{"formula": "Co₂AlSi₂", "sg": "P3̄m1", "case": "aluminum 2p core state, reference: aluminium, in space group 225", "xc": "r2SCAN", "binding energy from the Fermi level [eV]": 72.07, "binding energy shift [eV]": -0.63, "initial state part of the shift [eV]": -1.03, "screening part of the shift [eV]": 0.40}
{"formula": "Pd8Al21", "sg": "I41/a", "case": "Pd 3d core level, reference: palladium, in space group 225", "xc": "r2SCAN", "binding energy from the Fermi level [eV]": 337.82, "binding energy shift [eV]": 2.74, "initial state part of the shift [eV]": 2.00, "screening part of the shift [eV]": 0.73}